Calculated properties

F2HfTe in P4/mmm by PET-MAD-S 1.6 (machine-learned potential) => elastic constant C44 22.34 GPa, Poisson's ratio (Voigt–Reuss–Hill average) 0.294, speed of sound (longitudinal, polycrystalline) 4.727 km s⁻¹, transverse acoustic velocity vT in polycrystalline form 2.552 km s⁻¹, θD from the mean sound velocity 294.1 K
CuPt-ordered AsIn2P by PET-OMat-S+D3(BJ) (machine-learned potential) => elastic constant C44 24.71 GPa, Poisson's ratio (Voigt–Reuss–Hill average) 0.294, empirically estimated Vickers hardness 4.212 GPa, speed of sound (longitudinal, polycrystalline) 4.311 km s⁻¹, transverse acoustic velocity vT in polycrystalline form 2.327 km s⁻¹, θD from the mean sound velocity 257.6 K
AlBi3O6 in R3 by DFT (PBEsol) (remark: doubtful: the cell is unstable against strain in DFT) => elastic constant C44 38.06 GPa, Poisson's ratio (Voigt–Reuss–Hill average) 0.374, speed of sound (longitudinal, polycrystalline) 4.122 km s⁻¹, transverse acoustic velocity vT in polycrystalline form 1.849 km s⁻¹, θD from the mean sound velocity 254.6 K
AsClMg2 in R3m by PBE+D3(BJ) (remark: doubtful) => elastic constant C44 11.16 GPa, Poisson's ratio (Voigt–Reuss–Hill average) 0.391
Al2C3N3Zr8 in P-3m1 by MACE-MPA-0 (machine-learned potential) => elastic constant C44 110.0 GPa
ScRuFe2O6 in R3 by SevenNet-l3i5 (machine-learned potential) => elastic constant C44 47.01 GPa
B2 CuZn by DFT (PBEsol) => elastic constant C44 97.89 GPa, Poisson's ratio (Voigt–Reuss–Hill average) 0.369 [experiment: C44 82.4 GPa (bcc, single crystal, ordered), Poisson's ratio 0.356 (298 K, adiabatic, Hill average of single-crystal elastic constants, ultrasonic)]
MgCdZn2S4 in P3m1 by MACE-MPA-0 (machine-learned potential) => elastic constant C44 19.27 GPa
Cu3Pd3Sb2 in I-4m2 by MACE-MPA-0 (machine-learned potential) => elastic constant C44 38.91 GPa
MgO5Zn4 in R3m by MACE-MPA-0 (machine-learned potential) => elastic constant C44 37.07 GPa, Poisson's ratio (Voigt–Reuss–Hill average) 0.347, speed of sound (longitudinal, polycrystalline) 6.135 km s⁻¹, transverse acoustic velocity vT in polycrystalline form 2.969 km s⁻¹, θD from the mean sound velocity 429.3 K
CaNb2O6Sr in P4/mmm by MACE-MPA-0 (machine-learned potential) => elastic constant C44 41.44 GPa, Poisson's ratio (Voigt–Reuss–Hill average) 0.333, speed of sound (longitudinal, polycrystalline) 7.316 km s⁻¹, transverse acoustic velocity vT in polycrystalline form 3.660 km s⁻¹, θD from the mean sound velocity 515.1 K
NiPdSn2 in P-3m1 by SevenNet-0 (machine-learned potential) => elastic constant C44 33.61 GPa, Poisson's ratio (Voigt–Reuss–Hill average) 0.423, speed of sound (longitudinal, polycrystalline) 3.877 km s⁻¹, transverse acoustic velocity vT in polycrystalline form 1.415 km s⁻¹, θD from the mean sound velocity 178.5 K
Se8WZr in P422 by PET-OMat-S (machine-learned potential) => elastic constant C44 26.90 GPa
Pb3SeTe2 in P-6m2 by DFT (PBE) => elastic constant C44 25.68 GPa
CdSb2Sn in I-42d by DFT (PBE) => elastic constant C44 22.07 GPa, Poisson's ratio (Voigt–Reuss–Hill average) 0.298, speed of sound (longitudinal, polycrystalline) 3.309 km s⁻¹, transverse acoustic velocity vT in polycrystalline form 1.776 km s⁻¹, θD from the mean sound velocity 177.8 K
Co3PdSi4 in R3 by GFN1-xTB (tight binding) => elastic constant C44 59.43 GPa, Poisson's ratio (Voigt–Reuss–Hill average) 0.349, speed of sound (longitudinal, polycrystalline) 5.942 km s⁻¹, transverse acoustic velocity vT in polycrystalline form 2.864 km s⁻¹, θD from the mean sound velocity 415.4 K